We ran vdW-DF-C09 on P substituting for N in SrIrBN (P4/nmm) (1 in 8) and found that its average DOS within approximately ±0.4 eV of the Fermi level is 0.495 states/eV per atom.

We ran r2SCAN+SOC on a neutral Ge_Si center in tetragonal ordered ZrCuGe0.5Si0.5P (P-4m2, tetragonal) (32-atom cell, from the pure elements) (remark: doubtful: it includes the strain energy of another functional's geometry) and found that its E_f is 0.10 eV.